Simulation summary

InAuTe<sub>2</sub>, neutral V<sub>Au</sub> defect in a sheet, 32-atom supercell, elemental reference states
functional: MACE-MPA-0+D3(BJ) (machine-learned potential)
energy of formation: -0.10 eV

Ti2Pt2Se7Te (Pm), neutral Pt-on-Ti antisite (site 2 of 2), 24-atom cell, from the pure elements
functional: rVV10
energy of formation: 2.57 eV

PdCo<sub>8</sub> (#139), neutral V<sub>Co</sub> defect (next to 11 Co and 1 Pd), palladium-rich, 27 atoms/cell
functional: PBEsol
energy of formation: 1.99 eV

CsH (P63/mmc), neutral Cs vacancy, 36-atom cell, Cs-rich
functional: HSE06
remark: doubtful: it includes the strain energy of another functional's geometry
energy of formation: 3.14 eV

AlGa<sub>5</sub>InAs<sub>7</sub> (#160), neutral V<sub>Ga</sub> defect (site 2 of 5), 42-atom supercell, elemental reference states
functional: PET-OMat-S (machine-learned potential)
energy of formation: 3.03 eV

Sn<sub>3</sub>Ag<sub>12</sub>Au (#38), neutral V<sub>Ag</sub> defect (site 4 of 7), 32-atom supercell, elemental reference states
functional: SevenNet-l3i5 (machine-learned potential)
energy of formation: 0.43 eV

In<sub>2</sub>BaS<sub>2</sub>Se<sub>2</sub> (#66), neutral Ba<sub>In</sub> defect, 28-atom supercell, elemental reference states
functional: optB88-vdW
remark: doubtful: it includes the strain energy of another functional's geometry
energy of formation: -1.33 eV

AlGa<sub>4</sub>InSb<sub>6</sub> (#3), neutral In<sub>i</sub> defect, 24-atom supercell, elemental reference states
functional: r2SCAN+rVV10
remark: doubtful: it includes the strain energy of another functional's geometry
energy of formation: 2.13 eV

SnPd<sub>5</sub>Se (#123), neutral Sn<sub>Pd</sub> defect (11-fold site), 28-atom supercell, elemental reference states
functional: r2SCAN+rVV10
energy of formation: 1.05 eV

MoW<sub>2</sub>S<sub>4</sub>Te<sub>2</sub>, neutral Te<sub>S</sub> defect (site 4 of 4) in a sheet, 27-atom supercell, elemental reference states
functional: SevenNet-l3i5 (machine-learned potential)
energy of formation: 1.10 eV

Zn<sub>4</sub>PtRhLa<sub>2</sub> (#38), neutral V<sub>Pt</sub> defect, 32-atom supercell, elemental reference states
functional: vdW-DF2
remark: doubtful: it includes the strain energy of another functional's geometry
energy of formation: 1.36 eV

BeLiAs (#186), neutral Be<sub>Li</sub> defect, 72-atom supercell, elemental reference states
functional: r2SCAN
energy of formation: 3.14 eV